{"compound": "Sc3AlO6", "space_group": "R-3", "method": "evGW0 from r2SCAN", "minimum vertical QP gap in eigenvalue-only self-consistent GW with fixed W (evGW0) [eV]": 7.78}
{"compound": "FeCo6Ga3", "space_group": "P21/m", "method": "DFT (r2SCAN)", "crystallographic density Dx [g/cm^3]": 8.87, "energy above the convex hull of competing phases [meV/atom]": 28, "cohesion energy [eV per atom]": 4.30, "D(EF) [per eV per atom]": 0.27}
{"compound": "zirconium tritelluride (ZrTe3)", "space_group": "P21/m", "method": "r2SCAN+rVV10", "magnetic moment per atom [μ_B/atom]": 0.00}
{"compound": "P63/mmc YCuO2(11-20) on P4/nmm BaHfN2(001)", "method": "r2SCAN+rVV10", "W_sep [J/m²]": 1.50, "minimum interfacial distance [Å]": 1.91, "interfacial dipole energy [eV]": 1.36}
{"compound": "MgZn4Se5", "space_group": "P3m1", "method": "hybrid DFT (HSE06)", "calculated energy band gap [eV]": 2.51}
{"compound": "Fm-3m Al(100) on P42/mnm V8N(110), fit 3", "method": "r2SCAN+rVV10", "W_sep [J/m²]": 4.27, "minimum interfacial distance [Å]": 2.58, "contact potential difference [eV]": 0.470}
{"compound": "TiB2(0001) (P6/mmm) deposited on CaSO4(001) (Cmcm)", "method": "r2SCAN+rVV10 with HSE06 band edges", "remark": "this method failed a lab check: a barrier's change between two metals on one substrate", "n-type SBH [eV]": 2.65, "p-type SBH [eV]": 5.57}
{"compound": "film of C(0001) (P63/mmc) on SrGeTeO6(11-22) (P312)", "method": "r2SCAN+rVV10", "minimum interfacial distance [Å]": 2.91, "interfacial dipole energy [eV]": -0.175}
{"compound": "interface of Ge0.875Sn0.125 with Ge0.90625Sn0.09375 on a (001) Si0.3125Ge0.6875 substrate", "method": "HSE06 + SOC", "conduction band offset (second layer relative to the first layer) [eV]": 0.0349, "valence band offset (first layer relative to the second layer) [eV]": 0.0528, "calculated Eg(second layer) [eV]": 0.419}
{"compound": "film of CoGa(110) (Pm-3m) on InGaZnO4(11-20) (R3m)", "method": "r2SCAN+rVV10", "minimum interfacial distance [Å]": 1.95, "interfacial dipole energy [eV]": 0.410}
{"compound": "film of In(101) (I4/mmm) on Al4C3(0001) (R-3m)", "method": "r2SCAN+rVV10", "minimum interfacial distance [Å]": 2.76, "interfacial dipole energy [eV]": 0.977}
{"compound": "P-3m1 La2O3(0001) on P-3m1 La2O2Se(0001)", "method": "r2SCAN+rVV10 with HSE06 band edges", "valence band offset (film relative to the substrate) [eV]": -1.49, "conduction band offset (film relative to the substrate) [eV]": 0.522}
{"compound": "MgCl2/MoSi2N4 van der Waals heterostructure", "method": "r2SCAN+rVV10 with HSE06 band edges", "remark": "this method failed a lab check: barrier for holes", "valence band offset (bottom layer relative to the top layer) [eV]": 3.26}
{"compound": "film of WB(001) (I41/amd) on Fe2B(001) (I4/mcm)", "method": "r2SCAN+rVV10", "W_sep [J/m²]": 6.28, "minimum interfacial distance [Å]": 1.84, "contact potential difference [eV]": -0.605}
{"compound": "HfSnO4", "space_group": "Cmmm", "method": "DFT (r2SCAN)", "bulk modulus [GPa]": 216}
{"compound": "Sm/AlSb(110) interface", "method": "r2SCAN with HSE06 band edges", "remark": "this method failed a lab check: a barrier's change between two contacts on one III–V crystal; this method failed a lab check: a barrier's change between two nitrides or other such compounds on Si or Ge; 4f levels left out", "n-type SBH [eV]": 1.00, "p-type SBH [eV]": 0.570}